[r2SCAN] ScYO2S (P21/m): nearest neighbours (Sc–O) = 2.03 Å, nearest neighbours (Y–O) = 2.24 Å, nearest neighbours (Sc–S) = 2.57 Å
[r2SCAN] Ni5HfAs (P4/mmm): nearest neighbours (Ni–As) = 2.34 Å, nearest neighbours (Hf–Ni) = 2.62 Å, nearest neighbours (Ni–Ni) = 2.62 Å
[r²SCAN+rVV10] Ga2Cs4S5 (P-1): nearest neighbours (Ga–S) = 2.23 Å, nearest neighbours (Cs–S) = 3.26 Å
[r2SCAN] Mg23La6N (Fm-3m): nearest neighbours (La–N) = 2.63 Å, nearest neighbours (Mg–Mg) = 2.96 Å
[r²SCAN+rVV10] Au3RbCs2Sb2 (R-3m): nearest neighbours (Au–Sb) = 2.66 Å, nearest neighbours (Cs–Cs) = 3.64 Å, nearest neighbours (Rb–Au) = 4.16 Å
[r2SCAN] CoMg2La2 (P4/mmm): nearest neighbours (La–Co) = 2.60 Å, nearest neighbours (Mg–Co) = 2.61 Å, nearest neighbours (Mg–Mg) = 3.67 Å
[r2SCAN] ZnCsP3O9 (R3): nearest neighbours (P–O) = 1.48 Å, nearest neighbours (Zn–O) = 2.08 Å, nearest neighbours (Cs–O) = 3.03 Å
[r2SCAN] ZnLiKH4 (P63): nearest neighbours (Zn–H) = 1.63 Å, nearest neighbours (Li–H) = 1.83 Å, nearest neighbours (K–H) = 2.80 Å
[r2SCAN] PdMgSc (P-62m): nearest neighbours (Mg–Pd) = 2.65 Å, nearest neighbours (Sc–Pd) = 2.90 Å
[r2SCAN] AlGaCu2Sr2O7 (Ima2): nearest neighbours (Al–O) = 1.82 Å, nearest neighbours (Ga–O) = 1.84 Å, nearest neighbours (Cu–O) = 1.95 Å, nearest neighbours (Sr–O) = 2.45 Å
[r2SCAN] Sm3Sb5O12 (I-43m): nearest neighbours (Sb–O) = 1.96 Å, nearest neighbours (Sm–O) = 2.30 Å
[r2SCAN] Ga2ZnAg4Mg2 (C2/m): nearest neighbours (Ag–Ga) = 2.74 Å, nearest neighbours (Ag–Zn) = 2.74 Å, nearest neighbours (Mg–Ag) = 2.81 Å
[r2SCAN] Zn3B7O13Cl (F-43c): nearest neighbours (B–O) = 1.43 Å, nearest neighbours (Zn–O) = 2.03 Å, nearest neighbours (Zn–Cl) = 3.01 Å
[r2SCAN] YMgPdZn (F-43m): nearest neighbours (Mg–Pd) = 2.93 Å, nearest neighbours (Y–Pd) = 2.93 Å, nearest neighbours (Y–Zn) = 2.93 Å
[r2SCAN] TaTi3C (C2/m): nearest neighbours (Ti–C) = 2.08 Å, nearest neighbours (Ti–Ta) = 2.83 Å
[r²SCAN+rVV10] C22H18Br4O4 (C2/m): nearest neighbours (H–O) = 0.98 Å, nearest neighbours (C–H) = 1.08 Å, nearest neighbours (C–O) = 1.23 Å, nearest neighbours (C–C) = 1.36 Å, nearest neighbours (C–Br) = 1.87 Å
[r2SCAN] Er2Al3Si2 (C2/m): nearest neighbours (Si–Si) = 2.36 Å, nearest neighbours (Al–Si) = 2.59 Å, nearest neighbours (Er–Si) = 2.85 Å
[r2SCAN] ZnIr2 (P-3m1): nearest neighbours (Ir–Zn) = 2.67 Å
[r²SCAN+U] WCuYb2O6 (C2/m): nearest neighbours (W–O) = 1.91 Å, nearest neighbours (Cu–O) = 2.08 Å, nearest neighbours (Yb–O) = 2.20 Å
[r²SCAN+rVV10] Au2NpRbSb2 (P-3m1): nearest neighbours (Au–Sb) = 2.71 Å, nearest neighbours (Np–Au) = 3.20 Å, nearest neighbours (Rb–Sb) = 3.73 Å
[r2SCAN] IrLaSiH (P4/nmm): nearest neighbours (Ir–Si) = 2.40 Å, nearest neighbours (La–H) = 2.45 Å
[r2SCAN] Zn4B2O7 (C2): nearest neighbours (B–O) = 1.26 Å, nearest neighbours (Zn–O) = 1.82 Å
[r²SCAN+rVV10] Sr8ON3 (P63mc): nearest neighbours (Sr–N) = 2.57 Å, nearest neighbours (Sr–O) = 2.57 Å
[r²SCAN+rVV10] Ba4As (Fdd2): nearest neighbours (Ba–As) = 3.19 Å